Calculated properties

CrV2NbN4 [C2/m]
functional: PBEsol
enthalpy of formation: -1.0 eV per atom

HgCd2S2Se [P3m1], on the lattice of HgZn2S2Se
functional: HSE06
theoretical energy band gap: 1.2 eV

CsSrBi [P4/nmm]
functional: LDA
m_e*: 0.16 mₑ

VSi [Fm-3m]
functional: WC
N(E) within ~0.2 eV of E_F: 0.996 states/eV per atom
mean Fermi velocity ⟨v_F⟩: 3.567 10⁵ m/s

Sr3Nb2O8 [R-3m]
functional: SG4
m_h* (harmonic average over directions): 2.189 mₑ

Fe2TlSe2 [I4/mmm]
functional: PET-OMat-S (machine-learned potential)
enthalpy of formation: -0.2 eV per atom

YAlTa2O8 [P2]
functional: SevenNet-0 (machine-learned potential)
minimum optical phonon frequency ω_min at the Γ point (imaginary modes negative): 81.72 cm^-1

Cd2Hg2Te3S [P1], -3% uniaxial strain along [001]
functional: mBEEF
E(ε) − E(0): 2.126 meV per atom
uniaxial tensile stress (negative in compression): -0.749 GPa